Within MACE-MPA-0 (machine-learned potential), TiNb$_3$W$_3$Al in R3, #146 (+1.5% axial strain in the [11$\bar{2}$0] direction) is found to have a strain energy of 1.750 meV per atom and a σ (uniaxial, tension positive) of 2.247 GPa.
TaNiGa in Cmcm, #63 ((010) plane strained biaxially by -3%, remaining dimensions unchanged) was studied in MACE-MPA-0 (machine-learned potential), where its strain energy equals 33.63 meV per atom and its ⟨σ$_∥$⟩ (tension positive) equals -13.44 GPa.
Nb$_4$ZnC$_2$As in P$\bar{6}$m2, #187 (biaxial ε$_∥$ = -1.5%, (0001) plane) was studied in MACE-MPA-0 (machine-learned potential), where its strain energy equals 5.359 meV per atom and its ⟨σ$_∥$⟩ (tension positive) equals -3.968 GPa.
K$_3$SbO$_4$ in P$\bar{4}$3n, #218 ((001) plane strained biaxially by -4.5%, remaining dimensions unchanged) was studied in DFT-r2SCAN (remark: doubtful: two programs disagree under PBEsol), where its strain energy equals 27.43 meV per atom.
Within r²SCAN+D3(BJ), W$_2$SSe$_2$Te in P3m1, #156 (biaxial ε$_∥$ = +0.8%, (0001) plane) is found to have a strain energy of 1.907 meV per atom and a ⟨σ$_∥$⟩ (tension positive) of 1.842 GPa.
Sn$_4$Si$_9$C in Cm, #8 (+0.8% axial strain in the [001] direction) was studied in DFT-PBEsol, where its strain energy equals 0.606 meV per atom and its σ (uniaxial, tension positive) equals 1.133 GPa.
B20 CoSi in P2$_1$3, #198 (biaxial ε$_∥$ = +3%, (110) plane) was studied in MACE-MPA-0 (machine-learned potential), where its strain energy equals 25.68 meV per atom and its ⟨σ$_∥$⟩ (tension positive) equals 11.97 GPa.
In$_2$GaAlN$_4$ in Amm2, #38 (+0.5% axial strain in the [100] direction) was studied in GFN1-xTB (tight binding), where its strain energy equals 0.124 meV per atom and its σ (uniaxial, tension positive) equals 0.548 GPa.
Y$_4$In$_2$O in P2$_1$/m, #11 (biaxial ε$_∥$ = +2%, (001) plane) was studied in MACE-MPA-0 (machine-learned potential), where its strain energy equals 4.941 meV per atom and its ⟨σ$_∥$⟩ (tension positive) equals 1.433 GPa.
Within MACE-MPA-0 (machine-learned potential), ε-Au$_3$In (biaxial ε$_∥$ = +1.5%, (001) plane) is found to have a strain energy of 1.705 meV per atom and a ⟨σ$_∥$⟩ (tension positive) of 0.935 GPa.
Within DFT-r2SCAN, HgAl2Po4 in I-4 (+1% biaxial strain in the (001) plane) is found to have a strain energy of 0.643 meV per atom and a ⟨σ$_∥$⟩ (tension positive) of 0.309 GPa.
Within MACE-MPA-0 (machine-learned potential), Sr$_2$LuFeO$_6$ in Fm$\bar{3}$m, #225 ((001) plane strained biaxially by +2%, remaining dimensions unchanged) (remark: not the ground state) is found to have a strain energy of 9.059 meV per atom and a ⟨σ$_∥$⟩ (tension positive) of 5.212 GPa.
Within DFT-PBEsol, Ga$_2$Al$_2$BAs$_5$ in R3m, #160 (uniaxial [0001] strain of -3.6%, laterally clamped) is found to have a strain energy of 14.87 meV per atom and a σ (uniaxial, tension positive) of -6.407 GPa.
Within DFT-PBEsol, GaNbO4 in C2/m (+3% biaxial strain in the (001) plane) is found to have a strain energy of 20.76 meV per atom and a ⟨σ$_∥$⟩ (tension positive) of 8.802 GPa.
PdTe2 in P-3m1 (+3% biaxial strain in the (10-10) plane, other dimensions held) was studied in PET-OMat-S (machine-learned potential), where its strain energy equals 15.55 meV per atom and its ⟨σ$_∥$⟩ (tension positive) equals 3.030 GPa.
Within PET-OMAD-S (machine-learned potential), B$_8$P$_6$SbAs in Amm2, #38 (-3.6% axial strain in the [001] direction) is found to have a strain energy of 11.36 meV per atom and a σ (uniaxial, tension positive) of -7.896 GPa.
Within PET-OMat-S (machine-learned potential), ordered Rb$_{0.5}$Na$_{2.5}$As in Immm, #71 ((010) plane strained biaxially by +1%, remaining dimensions unchanged) is found to have a strain energy of 0.652 meV per atom and a ⟨σ$_∥$⟩ (tension positive) of 0.314 GPa.
PtNi in Pmmn, #59 (uniaxial [001] strain of +2%, laterally clamped) was studied in CHGNet 0.3.0 (machine-learned potential), where its strain energy equals 3.743 meV per atom and its σ (uniaxial, tension positive) equals 4.441 GPa.
Within PET-OMat-S (machine-learned potential), Fe3Co2Ni7 in C2 (-2% biaxial strain in the (001) plane) is found to have a strain energy of 11.65 meV per atom and a ⟨σ$_∥$⟩ (tension positive) of -8.472 GPa.
MgScAlTe$_4$ in I$\bar{4}$, #82 (+0.5% axial strain in the [110] direction) was studied in DFT-PBEsol, where its strain energy equals 0.078 meV per atom and its σ (uniaxial, tension positive) equals 0.157 GPa.
La$_2$Zr$_2$O$_7$ in C2/m, #12 (biaxial ε$_∥$ = +3%, (001) plane) was studied in SevenNet-l3i5 (machine-learned potential), where its strain energy equals 13.92 meV per atom and its ⟨σ$_∥$⟩ (tension positive) equals 3.864 GPa.
In$_2$Al$_2$BP$_5$ in Cm, #8 (biaxial ε$_∥$ = +2.4%, (010) plane) was studied in PET-MAD-S 1.6 (machine-learned potential), where its strain energy equals 13.13 meV per atom and its ⟨σ$_∥$⟩ (tension positive) equals 4.214 GPa.
Ba$_3$SrAu$_2$O in C2/m, #12 (+0.5% axial strain in the [010] direction) was studied in MACE-MPA-0 (machine-learned potential), where its strain energy equals 0.098 meV per atom and its σ (uniaxial, tension positive) equals 0.190 GPa.
ordered CdS0.2Se0.2Te0.6 in R3m (+1.5% biaxial strain parallel to (0001)) was studied in DFT-r2SCAN, where its strain energy equals 2.990 meV per atom and its ⟨σ$_∥$⟩ (tension positive) equals 1.121 GPa.
Within DFT-r2SCAN, PdNiGe2 in P21/m (-3.6% uniaxial strain along [001]) (remark: doubtful) is found to have a strain energy of 7.406 meV per atom.
Cd$_5$HgO$_6$ in C2/m, #12 (biaxial ε$_∥$ = +1.6%, (001) plane) was studied in SevenNet-0 (machine-learned potential), where its strain energy equals 3.871 meV per atom and its ⟨σ$_∥$⟩ (tension positive) equals 2.768 GPa.
Cd2Ga2O5 in R3m (+1.8% shear strain between [0001] and [11-20]) was studied in DFT-PBEsol, where its strain energy equals 0.279 meV per atom and its shear stress τ equals 0.391 GPa.
zinc blende BeTe (biaxial ε$_∥$ = +1.6%, (111) plane) was studied in GFN1-xTB (tight binding), where its strain energy equals 7.033 meV per atom and its ⟨σ$_∥$⟩ (tension positive) equals 3.201 GPa.
ordered Si$_{0.5}$Sn$_{0.5}$ in P3m1, #156 ((0001) plane strained biaxially by -2.25%, remaining dimensions unchanged) was studied in GFN1-xTB (tight binding), where its strain energy equals 12.24 meV per atom and its ⟨σ$_∥$⟩ (tension positive) equals -3.360 GPa.
Within DFT-PBEsol, 2H-YCuO$_2$ in P6$_3$/mmc, #194 (biaxial ε$_∥$ = -2.4%, (10$\bar{1}$0) plane) is found to have a strain energy of 15.72 meV per atom and a ⟨σ$_∥$⟩ (tension positive) of -6.734 GPa.
Al$_2$TiO$_5$ in Pnnm, #58 (biaxial ε$_∥$ = +1%, (010) plane) was studied in DFT-r2SCAN, where its strain energy equals 1.788 meV per atom and its ⟨σ$_∥$⟩ (tension positive) equals 2.840 GPa.
NaB$_6$C in Amm2, #38 (biaxial ε$_∥$ = +1%, (001) plane) was studied in DFT-PBEsol, where its strain energy equals 2.145 meV per atom and its ⟨σ$_∥$⟩ (tension positive) equals 4.389 GPa.